First-principles data

Formula  Case  Method  Remark  Quadrupole coupling C_Q of ¹⁷O [MHz]
a-InGaZnO4 at a low density of 4.75 g/cm³  O atom (bonded to 3 In at 2.06 to 2.15 Å), quenched structure 3, no defects  LAK on r²SCAN geometries  such values missed their lab check; a learned potential made the glass  3.72